| Compound | Symmetry | Method | Remark | ΔH$_{mix}$ relative to In$_2$Y$_3$Al$_3$N$_8$ (Pm) and Sb$_2$Y$_3$Al$_3$N$_8$ (Pm) [meV per atom] |
|---|---|---|---|---|
| InSbY3Al3N8 | Pm | DFT-r2SCAN | doubtful: it includes the strain energy of another functional's geometry | -12.36 |